Simulation summary

rhombohedral zirconium tin selenide (ZrSn3Se8) [R-3m] was studied in rev-vdW-DF2 (remark: doubtful: it includes the strain energy of another functional's geometry), where its energy of mixing from SnSe2 and ZrSe2 in the R-3m structure equals 48.80 meV/atom.